{"compound": "Zn₃Ga₂O₆", "space_group": "R3m", "method": "SevenNet-l3i5 (machine-learned potential)", "atomic volume [Å³ per atom]": 12}
{"compound": "HfZrTiN3", "space_group": "P3m1", "system": "+3% biaxial strain in the (0001) plane", "method": "GGA-PBEsol", "DOS within ~0.2 eV of EF [states/eV per atom]": 0.350, "strain energy [meV atom⁻¹]": 27.20, "average in-plane stress (tensile positive) [GPa]": 13.46}